LiLuPtGe in F-43m
functional: HSE06
calculated energy band gap: 0.81 eV

FeMn3, (0001) surface slab, approximately 12 Å in thickness, {0001}-oriented with respect to the parent hexagonal axes
functional: HSE06
calculated energy band gap: 0.00 eV